Zr2OS3 [C2/m, monoclinic] by r²SCAN -> electron density of states mass 3.2 m_e, effective density of conduction states at 300 K 1.4e+20 per cm³, distance to the next conduction band 0.11 eV, hole mass 0.70 m_e, hole density of states mass 0.89 m_e, effective density of valence states at 300 K 2.1e+19 per cm³
C11H16BNO4 [P2_1, monoclinic] by r2SCAN+rVV10 -> mean Bader charge (C) 0.12 e, mean Bader charge (H) 0.18 e, mean Bader charge (B) 2.30 e, mean Bader charge (O) -1.37 e, mean Bader charge (N) -1.12 e
Hg2Pt3O8 (mercury platinum oxide) [R-3m, rhombohedral] by r²SCAN -> electron density of states mass 0.40 m_e, effective density of conduction states at 300 K 6.4e+18 per cm³, distance to the next conduction band 1.08 eV, hole mass 3.1 m_e, hole density of states mass 4.6 m_e, effective density of valence states at 300 K 2.5e+20 per cm³
K2IrTa3O12 (potassium iridium tantalum oxide) [R-3m, rhombohedral] by r²SCAN -> formation energy -2.32 eV/atom
intermetallic Y4Rh [I4_1/amd, tetragonal] by r²SCAN -> electrons per atom (filled shells, Y 4d) 2.0, band centre from the Fermi level (filled shells, Y 4d) -1.41 eV, electrons per atom (filled shells, Rh 4d) 8.4, band centre from the Fermi level (filled shells, Rh 4d) -3.06 eV
Cs2MgZnCl6 (cesium magnesium zinc chloride) [R-3m, rhombohedral] by r2SCAN+rVV10 -> nearest neighbours (Zn–Cl) 2.46 Å, nearest neighbours (Mg–Cl) 2.48 Å, nearest neighbours (Cs–Cl) 3.56 Å
intermetallic Sc3Ir2Ga [P4/mmm, tetragonal] by r²SCAN -> states at the Fermi level per eV per atom of its element (Sc 3d) 0.27, states at the Fermi level per eV per atom of its element (Ir 5d) 0.52, states at the Fermi level per eV per atom of its element (Ga 4s) 0.045, states at the Fermi level per eV per atom of its element (Ga 4p) 0.19
intermetallic ZrCu2Cd [Fm-3m, cubic] by r²SCAN -> mean Bader charge (Zr) 1.49 e, mean Bader charge (Cu) -0.64 e, mean Bader charge (Cd) -0.21 e
LaMn2C2 (lanthanum manganese carbide) [Fddd, orthorhombic] by r2SCAN + spin-orbit coupling -> magnetic anisotropy constant 0.26 MJ/m³, magnetic anisotropy energy 0.054 meV per magnetic atom
La3CeO6 [R-3] by r2SCAN+U -> electrons per atom (filled shells, La 5d) 1.2, band centre from the valence band top (filled shells, La 5d) -4.81 eV, electrons per atom (filled shells, La 4f) 0.2, band centre from the valence band top (filled shells, La 4f) -4.08 eV, electrons per atom (filled shells, Ce 5d) 1.2, band centre from the valence band top (filled shells, Ce 5d) -4.91 eV
BaSr2WO6 (barium strontium tungsten oxide) [P2_1/c, monoclinic] by r²SCAN -> formation energy -2.92 eV/atom
ZrTi2 [Cmcm] by r²SCAN -> mean interband ε2 from 800 to 2500 nm 49
Zr2CoAl3 [R-3m] by r²SCAN -> nearest neighbours (Co–Al) 2.59 Å, nearest neighbours (Zr–Al) 3.01 Å
La5As4N [I4, tetragonal] by r2SCAN+rVV10 -> mean Bader basin volume (La) 22.9 Å³, mean Bader basin volume (As) 34.7 Å³, mean Bader basin volume (N) 21.6 Å³
pentahydrite (MgSO4·5H2O) by r2SCAN+rVV10 -> shear modulus 16.4 GPa, Young's modulus 41.1 GPa, Poisson ratio 0.25, density 2.01 g/cm³, hydrostatic bulk modulus 23.0 GPa, universal anisotropy index 1.5; vs lab value: density 1.93 g/cm³ (pentahydrite)
C11H13BrN2O2S2 [P-1, triclinic] by r2SCAN+rVV10 -> mean Bader charge (C) 0.23 e, mean Bader charge (H) 0.10 e, mean Bader charge (O) -1.15 e, mean Bader charge (N) -0.83 e, mean Bader charge (S) 0.10 e, mean Bader charge (Br) -0.08 e